Calculated properties

compound  symmetry  theory  remark  energy relative to the Pm order [meV/atom]
Fe2La2SiGe3  P-1  HISS  doubtful: it includes the strain energy of another functional's geometry  80.56